DFT results

Compound  Space group  Method  Result
C16H12FeN6S4  P21/c  r2SCAN+rVV10  stiffness coefficient c46 -1.0 GPa
Zr₂Ni₃Rh₃  Pmmm  r2SCAN  stiffness coefficient c44 123 GPa; stiffness coefficient c55 118 GPa; stiffness coefficient c66 131 GPa
Ta2Ga3Al  C2/m  r2SCAN  stiffness coefficient c44 51.5 GPa; stiffness coefficient c55 47.5 GPa; stiffness coefficient c66 89.4 GPa; stiffness coefficient c15 -6.4 GPa; stiffness coefficient c25 -1.4 GPa; stiffness coefficient c35 10.0 GPa
Ta3W3B4  Amm2  r2SCAN  stiffness coefficient c44 245 GPa; stiffness coefficient c55 245 GPa; stiffness coefficient c66 238 GPa
SnGeSe₂  Pmc2₁  r2SCAN+rVV10  stiffness coefficient c44 21.9 GPa; stiffness coefficient c55 18.5 GPa; stiffness coefficient c66 36.2 GPa
Ti2Ni3  Cmcm  r2SCAN  stiffness coefficient c11 298 GPa; stiffness coefficient c12 135 GPa; stiffness coefficient c13 104 GPa; stiffness coefficient c22 267 GPa; stiffness coefficient c23 153 GPa; stiffness coefficient c33 278 GPa
hexagonal BaCl₂  -  r2SCAN+rVV10  stiffness coefficient c11 63.4 GPa; stiffness coefficient c12 31.8 GPa; stiffness coefficient c13 27.7 GPa; stiffness coefficient c33 56.4 GPa; stiffness coefficient c44 19.5 GPa
CaMnF₄  C2/c  r2SCAN+U  stiffness coefficient c46 -1.4 GPa
Sr₃MgCoO₆  C2/c  r2SCAN+U  stiffness coefficient c46 -9.3 GPa
CaIn(PO₄)₂  C2/m  r2SCAN  stiffness coefficient c11 85.9 GPa; stiffness coefficient c12 42.7 GPa; stiffness coefficient c13 41.1 GPa; stiffness coefficient c22 187 GPa; stiffness coefficient c23 69.0 GPa; stiffness coefficient c33 115 GPa
NdIr₂  Fd3̄m  r2SCAN  stiffness coefficient c11 288 GPa; stiffness coefficient c12 155 GPa; stiffness coefficient c44 94.5 GPa
TiNiSi-type ScRuSi  -  r2SCAN  stiffness coefficient c44 67.4 GPa; stiffness coefficient c55 38.9 GPa; stiffness coefficient c66 84.1 GPa